HSE06 run on wurtzite GaN [P63mc], interstitial Au, charge +2, spin 1/2, about Cs symmetry, nucleus: Ga with 4 N at 1.94 to 1.96 Å, 3.24 Å from the atom with the most spin finished: ⁶⁹Ga quadrupolar coupling constant CQ = 2.83 MHz, asymmetry of the EFG tensor = 0.48, N↑ − N↓ in the atom's Voronoi cell = -0.001 electrons, net p-electron spin within the atom's projector augmented-wave sphere = -0.001 electrons